[LDA] monoclinic BaSbGaS4 [P21/m], neutral missing sulfur atom (site 3 of 3), 28-atom cell, from the pure elements (remark: doubtful: it includes the strain energy of another functional's geometry): formation energy = 1.78 eV